CO (space group Pnma); HSE06+D3 (remark: doubtful); hole conductivity effective mass (directional harmonic mean) 5.400 m_e
As5P, 2D form, biaxially strained in plane by +0.75%; GGA-PBEsol; hole conductivity effective mass (directional harmonic mean) 0.106 m_e; strain energy per atom 1.046 meV atom⁻¹; mean normal membrane stress (tension positive) 0.576 N/m
Ag2HfSO6 (space group Fm-3m), at 10 GPa; HLE17; hole conductivity effective mass (directional harmonic mean) 2.335 m_e
RbPaF6 (space group Cmme); r2SCAN+D3(BJ) (remark: doubtful); hole conductivity effective mass (directional harmonic mean) 5.393 m_e